First-principles data

formula  symmetry  system  functional  remark  result
gallium nitride  -  N interstitial, charge +2, spin 1/2, about C1 symmetry, nucleus: N with 1 N at 1.18 Å and 2 Ga at 2.05 Å, part of the defect, 1.18 Å from the atom with the most spin  HSE  -  smallest-magnitude principal value of the ¹⁴N hyperfine tensor -14.7 MHz; ¹⁴N A-tensor eigenvalue of intermediate magnitude -18.1 MHz; A(¹⁴N) principal value (largest in magnitude) 32.4 MHz; core polarisation term of the ¹⁴N isotropic HFCC -14.1 MHz
amorphous HfO2 surface bearing 6.7 OH groups per nm²  -  reaction O-[C3H9Si]* + Ru(EtCp)2 → O-Ru(EtCp)* + [C3H9Si]EtCp (Ru(EtCp)2 = bis(ethylcyclopentadienyl)ruthenium) at a full inhibitor layer of (dimethylamino)trimethylsilane (bound by SiMe3(NMe2) + H* → SiC3H9* + C2H7N; 2.5 per nm²), at a gas pressure of 10 Pa, in a 1.19 nm² simulation cell  transition-state theory on optB88-vdW//r²SCAN+rVV10  not checked against measurements; from a constrained structure, not a true saddle; one patch of a glass that a learned potential made; with estimated vibrations  common logarithm of the forward reaction rate coefficient (per second, from the adsorbed state) at 250 °C -35.1
single Cu adatom on bare wurtzite ZnO(10-10)  -  prior to any reaction with the substrate  GGA-PBEsol  the same calculation in r2SCAN+rVV10 missed its lab check  energy released on adsorbing a free atom from vacuum (positive if exothermic) 1.92 eV
Ga-substituted polar orthorhombic Hf0.5Zr0.5O2 with Ga on 6.25% of cation sites and 1.56% of the O sites vacant to compensate it  -  zero pressure, single Hf15Zr15Ga2O63 SQS realization, lowest switching path found with all atoms free to move independently, 32 f.u.  HSE06 on r²SCAN+rVV10 geometries  -  calculated bandgap (at the transition state) 5.23 eV
gaseous Te(vinyl)⁺  -  triplet, cation of: vinyltellurium  PBE0-D3(BJ)//ωB97X-D3(BJ)  the singlet is spin-contaminated, so the true gap is probably about twice this  S–T gap E_singlet − E_triplet (without ZPVE) 0.29 eV
Pd single atom + V_S(top) in free-standing 1T-HfS2 monolayer  -  adsorbed from below  r²SCAN+rVV10  -  Bader charge of Pd -0.23 e; Hirshfeld-partitioned spin magnetization on Pd 0.00 μ_B; M_tot 0 μ_B; shortest Pd-S distance 2.32 Å; shortest Pd-Hf distance 2.75 Å
alpha-quartz silica  No. 154  defect pair of a F-for-O substitution and a Zr-for-Si substitution, charge +1, atom: O with 1 Si at 1.62 Å and 1 Zr at 1.90 Å, 1.9 Å from the defect  r²SCAN  -  O Bader charge q (ground state) -1.40 e; Bader charge difference Δq of O (defective minus pristine crystal) 0.22 e
aqueous species Zn(C4H4O6)(OH)(H2O)4⁻  -  octahedral, singlet, ligand bound by 1 carboxyl O, protonated at alcohol O ×2; ligand, in any protonation state: L-tartrate  B3LYP-D4/C-PCM with 12 explicit outer waters  -  mean length of the Zn–O bonds to the ligand's carboxyl donors 2.143 Å; d_avg(Zn–OH) 2.029 Å; average Zn–O_w bond distance 2.186 Å; no. of H-bonds donated to outer H₂O 6; number of H-bonds accepted from outer-shell waters 8
c-[C(CH2CH3)CH2CH2CH2CH] adsorbed on NiSi2(111) with Si termination  -  -  optB88-vdW//rev-vdW-DF2  the same calculation in rev-vdW-DF2 missed its lab check on binding energies  ΔG_ads (harmonic approximation, 200 °C, 10 Pa) 0.26 eV; ΔG_ads (harmonic approximation, 300 °C, 10 Pa) 0.56 eV; ΔG_ads (harmonic approximation, 400 °C, 10 Pa) 0.86 eV
amorphous phase of Ta2O5  -  reaction Ta-O + H2 → Ta-H + H-O of one molecule with one Ta-O bond, product of attack on Ta with 5 O ligands, at one bond of length 1.92 Å selected for a low TS, leaving O attached to 2 Ta at 132° relative to the bond  r²SCAN+rVV10  a learned potential made the glass; reducing the cations instead may be far more favourable; the attacked bond doesn't fully break  Bader charge on the attacked Ta atom 2.83 e; QTAIM charge of the leaving O atom -1.28 e; Bader charge of the molecule's attacking hydrogen -0.38 e; Bader charge of the transferred hydrogen 0.64 e
HCO(ads) on the mixed Mo–Si termination of tetragonal MoSi2(110)  -  -  r²SCAN+rVV10//rev-vdW-DF2  the same calculation in rev-vdW-DF2 missed its lab check  E_form (ref. CH4(g), H2O(g), H2(g)) 0.77 eV
the reaction MoF2* → MoF* + F* on Si-terminated Mo3Si(110)  -  -  RPBE//rev-vdW-DF2  -  barrier height from the adsorbed reactant to the transition state 0.09 eV
gas-phase addition Mo((CH3)3CN)2(N(CH3)2)2 + NH3 → Mo((CH3)3CNH)((CH3)3CN)(N(CH3)2)2(NH2)  -  -  ωB97X-D3(BJ)  -  interatomic distance of the former H–N bond in the product 3.79 Å; MBO(H···N) for the cleaved bond in the product 0.00; Mo-N distance in the product (new bond) 1.97 Å; Mayer bond order of the new Mo-N bond in the product 1.17; H-N distance in the product (new bond) 1.01 Å; Mayer bond order of the new H-N bond in the product 0.93
cobalt disilicide  No. 225  Ta interstitial  LAK + defect scattering theory  not checked against measurements  dilute-limit defect resistivity per at.% 7.81 μΩ cm per at.%
V_O defect in the interface region of SiO2 on GaN(1-100)  -  within a-SiO2, 2.2 Å beyond interface 2, first shell of 2 Si  HSE  one site in one model; a metastable level; this method missed its lab check  thermodynamic charge-state transition energy (+2/+1) from the valence band top of GaN 0.95 eV; trap depth below the GaN conduction band edge, +2/+1 transition 2.26 eV; +2/+1 trap level above the valence band edge of amorphous SiO2 2.15 eV; trap level (+2/+1) below E_C of a-SiO2 5.32 eV; thermodynamic charge-state transition energy (+1/0) from the valence band top of GaN 0.94 eV; trap depth below the GaN conduction band edge, +1/0 transition 2.27 eV
amorphous mixed oxide of indium, gallium and zinc in the atomic proportions 1:3:6  -  Zn atom (bonded to 4 O; 2.52 Å from the defect) at interstitial H (charge +1; as a hydroxyl; nearest metals Zn at 2.5 Å, In at 2.5 Å, Zn at 2.8 Å, In at 2.8 Å and Zn at 2.8 Å)  HSE06 on r²SCAN geometries  such values missed their lab check; a learned potential made the glass; the sign means little, as η is near 1  nuclear quadrupole coupling constant C_Q of ⁶⁷Zn 28.1 MHz